r2SCAN molecular dynamics gives the recoil ejection of SiF from the surface of Cl-capped Si(111) (one Cl per first-layer Si) functionalized with 5.2 F per nm² by displacement of Cl (SiF group with 3 Si–Si bonds to the solid and its Si at 2.06 Å below the outermost atom, launched as a whole with 7.684 eV along the outward normal, 1.15 nm² surface cell, T = 0 K, single trajectory) an attractive force drawing SiF back to the surface after 113.58 fs of 0.29 eV/Å.